Computed values

* Al6Ga2PAs7 (space group Cm): DFT-PBE orientationally averaged effective hole mass (harmonic average) 0.204 m_0, enthalpy of mixing ΔH_mix from the Cm end members Ga8PAs7 and Al8PAs7 4.356 meV per atom
* Ge3Si3N8 (space group Pm): DFT-PBE lattice constant a 7.895 Å, lattice parameter b 3.026 Å, lattice parameter c 7.923 Å
* Ge4SiC (space group P3m1): GFN1-xTB (tight binding) density of states N(E) averaged over approximately EF ± 0.4 eV 0.159 states/eV per atom
* PdNi3 (space group Pmmn), (100) surface plane, 6.2 Å film: PET-OMat-S (machine-learned potential) surface formation energy 1.71 J/m²